First-principles data

With DD-PBE0 on HSE06 geometries, we obtain for a vacancy–silicon defect pair (V_O–Si_Hf) in orthorhombic HfO₂ (Pca2₁) (charge -1, spin 1/2, on the O site with 3 Hf at a mean 2.10 Å, about C1 symmetry, nucleus: Hf with 7 O at 2.07 to 2.26 Å, 3.15 Å from the atom with the most spin) (remark: the electron may be partly the host's own) a net spin within the atom's Voronoi cell of 0.048 electrons. With r2SCAN on HSE06 geometries, we obtain for a fluorine–calcium defect pair (F_O–Ca_Ga) in β-Ga₂O₃ (charge +1, spin 1/2, on the O site with 3 Ga at a mean 1.91 Å and the Ga site with 6 O at a mean 2.00 Å, about C1 symmetry, nucleus: Ca with 5 O at 2.13 to 2.31 Å and 1 F at 2.24 Å, part of the defect, 2.31 Å from the atom with the most spin) an eQV_zz/h for ⁴³Ca of 4.19 MHz and a net spin within the atom's Voronoi cell of -0.003 electrons. With HSE06, we obtain for a germanium–boron defect pair (Ge_Si–B_C) in 4H-SiC (P6₃mc) (4H polytype, charge 0, spin 1/2, on the hexagonal site of Si and the quasi-cubic site of C, about C1 symmetry, nucleus: Ge with 3 C at 1.94 to 1.99 Å and 1 B at 2.01 Å, part of the defect, 2.01 Å from the atom with the most spin) a ⁷³Ge NQCC (eQV_zz/h) of -22.4 MHz, an asymmetry parameter η of 0.62, a net spin within the atom's Voronoi cell of 0.068 electrons, an integrated s spin density inside the atomic PAW sphere of 0.002 electrons, a PAW-sphere p spin population of the atom of 0.061 electrons and a N_d↑ − N_d↓ in the atom's PAW sphere of 0.009 electrons. Calculations on a lithium–aluminum defect pair (Li_Ga–Al_Ga) in hexagonal GaN (net spin 2 μB at charge 0 and 1 μB at charge -1) with HSE06 (remark: from an extrapolated curve; such values missed their lab check) yield a reorganisation energy λ for q = 0, starting at the q = -1 equilibrium geometry of 0.49 eV and a Huang-Rhys parameter for charge state 0, from the relaxed geometry of charge state -1 of 12. With LAK on r2SCAN geometries, we obtain for an O atom (bonded to 1 In and 2 Ga; 2.63 Å from the defect) at interstitial H (charge -1; as H on metal; nearest metals In at 1.9 Å, In at 2.1 Å, Ga at 2.8 Å, In at 3.0 Å and Ga at 3.0 Å) in a-InGaZnO (In:Ga:Zn = 1:4:1) (remark: such values missed their lab check; a learned potential made the glass; usually not the lowest form at this charge) a ¹⁷O quadrupolar coupling constant C_Q of 5.42 MHz. With r2SCAN, we obtain for Al on Si's site next to interstitial C in diamond cubic Si (Fd-3m) (net spin 1 μB at charge 0 and 0 μB at charge -1, in a metastable form at charge -1) (remark: from an extrapolated curve; such barriers missed their lab check, and real ones can be far lower) a hole capture barrier E_b (classical, CCD, initial charge state q = -1) of 1.56 eV. Calculations on tin on the aluminum site in wurtzite AlN (charge 0, spin 1/2, about Cs symmetry, nucleus: N with 3 Al at 1.89 to 1.91 Å and 1 Sn at 2.10 Å, 2.1 Å from the atom with the most spin) with HSE06 (remark: this charge is never the stable one) yield an a_iso(¹⁴N) of 11.5 MHz, a dipolar hyperfine coupling T of ¹⁴N (A∥ = A_iso + 2T) of 0.72 MHz, a C_Q(¹⁴N) of 1.48 MHz, an asymmetry parameter η of 0.01, a net spin within the atom's Voronoi cell of 0.013 electrons and an integrated s spin density inside the atomic PAW sphere of 0.004 electrons. Calculations on an ordered monolayer of the sulfonic acid C4H10O3S (R-SO3H → RSO3* + ½ H2, R = butyl) on pristine (111) facet of Ag (4.63 molecules per nm², 1 per cell) with optB88-vdW on rev-vdW-DF2 geometries (remark: not checked against measurements) yield an energy of reaction per attached molecule starting from the unfunctionalised substrate and the gas (negative if downhill) of -1.34 eV. Calculations on the reaction Ni(iPr-amd)2(g) + 2 SiH3N(CH3)2(g) → NiSi2(s) + 7 C2H4(g) + 6 HCN(g) + 9 H2(g) (iPr-amd: N,N'-diisopropylacetamidinate) with rev-vdW-DF2 (remark: this method missed its lab check, putting depositions too far uphill) yield a ΔE_elec of reaction of 16.08 eV, a free energy of reaction, ΔG_r, at 200 °C and a partial pressure of 1 bar for each gas of 0.49 eV, a free energy of reaction, ΔG_r, at 300 °C and a partial pressure of 1 bar for each gas of -2.24 eV and a free energy of reaction, ΔG_r, at 400 °C and a partial pressure of 1 bar for each gas of -4.97 eV. Calculations on those unreacted O-H bonds that were held in place (5 per cell) around the step O-H* + HfCp(NMe2)3 → O-Hf(NMe2)3* + CpH on α-cristobalite SiO2(101) with 4.9 single silanols per nm² (1.6 nm² cell) with finite-field PBEsol (remark: not checked against measurements; each bond is taken as a local mode) yield a pre-reaction IR intensity summed over their stretching modes, with the field perpendicular to the surface of 35 km/mol. With ωB97X-D3(BJ), we obtain for the protonolysis reaction Mo(OH)₂F₄(g) + H₂O(g) → Mo(OH)₃F₃(g) + HF(g) an entropy change from separated reactants to the transition state on the singlet potential energy surface at 298 K and 1 bar of -168.0 J/(mol K) and a zero-point vibrational energy contribution to the enthalpy of activation from separated reactants along the singlet path of 9.0 kJ/mol. With transition-state theory with Eckart tunneling on PW6B95-D3(BJ)//ωB97X-D3(BJ), we obtain for the gas-phase abstraction GeH4 + CF3 → GeH3 + CHF3 a decadic logarithm of the reaction rate constant in cm³ per molecule per second at 100 °C in the high-pressure limit of -13.2, a decadic logarithm of the reaction rate constant in cm³ per molecule per second at 200 °C in the high-pressure limit of -13.0, a decadic logarithm of the reaction rate constant in cm³ per molecule per second at 300 °C in the high-pressure limit of -12.8 and a decadic logarithm of the reaction rate constant in cm³ per molecule per second at 400 °C in the high-pressure limit of -12.6. Calculations on gaseous TeCl(SMe) (name: chloro(methanethiolato)tellurium) with binary-encounter-Bethe (BEB) theory on G0W0 levels//ωB97X-D3(BJ) (remark: not checked against measurements) yield an electron-impact TICS at 10 eV of 0.482 Å², an electron-impact TICS at 12 eV of 1.56 Å², an electron-impact TICS at 15 eV of 4.00 Å², an electron-impact TICS at 20 eV of 7.89 Å², an electron-impact TICS at 30 eV of 12.8 Å² and an electron-impact TICS at 50 eV of 15.9 Å². Calculations on the aqueous cleavage of the Si-O bond of Si(NH2)3-OSiH3 (a cluster model of silicon oxynitride) by HO2⁻ (keeping its O-O bond) (3 further explicit waters, etchant at 1 mol/L, associative path) with PBE0-D3(BJ)/SMD//B3LYP-D4 (remark: this method missed its lab check; the change with temperature is unreliable; probably overstates the barrier, as another protonated group would leave first) yield a log10 of the pseudo-first-order Eyring rate constant per bond in s⁻¹ at 80 °C and 1 mol/L etchant of 1.9. With r2SCAN+rVV10, we obtain for the band of the wag of BH2 bonded to B and N (the lower in wavenumber of 2 such; 2 modes per cell) at the reacting site after the step N-H* + B2H6 → N-B2H5* + H2 on β-Si₃N₄(0001) (NH₂: 6.0 nm⁻², NH: 6.0 nm⁻²) (1.5 nm² cell) (remark: the product may have lower forms) a contribution of the assigned motion to the band of 52 %. With rev-vdW-DF2, we obtain for *MoO₂Cl₂ → *MoO₂Cl + *Cl on Mo(321) predosed with chlorine to 7.2 atoms nm⁻² (1.11 nm² cell) (remark: this method missed its lab check on clean surfaces' barriers; the layer rearranges into a higher form than its reference, and a lower one may exist; the saddle is mainly another motion than the bond's breaking) an activation barrier relative to the adsorbed reactant of 0.52 eV and a TS energy vs. gas-phase reactant of -2.88 eV.